{"formula": "BiSbSe3", "sg": "R3m, no. 160", "xc": "r²SCAN+rVV10", "bulk modulus [GPa]": 34}
{"formula": "Cs5Sc4O8", "sg": "Cmmm", "xc": "r²SCAN+rVV10", "formation energy [eV per atom]": -2.74}
{"formula": "Ni3Pt8Cu", "sg": "P-3m1, no. 164", "xc": "r2SCAN meta-GGA", "largest atom-resolved magnetic moment [μB]": 1.17, "magnetic polarization J [T]": 0.00, "absolute spin polarisation at the Fermi level [%]": 0.00, "min(E_non-FM) − EFM [meV per magnetic atom]": -36}
{"formula": "Sn2Nb2O7", "sg": "C2/c, no. 15", "xc": "r²SCAN+rVV10", "V/N [A^3/atom]": 13.8}